Formula & Case & Functional & Remark & Result \\
\hline
a free-standing (111) film of 3 cation layers cut from polar orthorhombic (Pca21) Hf0.5Zr0.5O2 & polar axis c, Hf and Zr in alternate planes, with 4 × (O replaced by 2 F) on each face per 45 Å² cell & HSE06 on r²SCAN+rVV10 geometries & this method missed its lab check; it may have no barrier to the lower form; only metastable; the k-mesh can miss a band edge & ionisation energy (from the bulk band edge, polarization's negative face) 10.88 eV \\
Pca2_1 HfO$_2$ (001) slab in vacuum (6 cation layers) & polar axis along c, uptake of 2 H$_2$O per face per 26 Å² cell, face polarity as cut & one-shot HSE06 on r²SCAN+rVV10 orbitals and geometries & not checked against measurements; the film left that phase as it relaxed, and what it became depends on the search; sensitive to the arrangement of H; the k-mesh can miss a band edge & ionisation energy (polarization's positive face) 5.63 eV; ionisation energy (polarization's negative face) 6.08 eV \\
substrate-free ZrO$_2$ film 6 cation layers thick, cut parallel to the (001) plane of the monoclinic P21/c crystal & surface loading of 3 H$_2$O for every 27 Å² of each face & r²SCAN+rVV10 & the same calculation in HSE06 missed its lab check; sensitive to the arrangement of H; the k-mesh can miss a band edge & ionisation energy (from the bulk band edge, mean of both faces) 6.11 eV \\